First-principles data

When the gas-phase reaction SiH3Cl → SiH2Cl + H is calculated with ωB97M-V//PBE0-D3(BJ) in PySCF, the BDE at 298 K is 386.0 kJ mol⁻¹. When the [1-10] symmetric tilt Σ33(554) GB in body-centred cubic Mo is calculated with RPBE (remark: the same calculation in r2SCAN missed its lab check), the interfacial energy of the grain boundary is 1.904 J/m².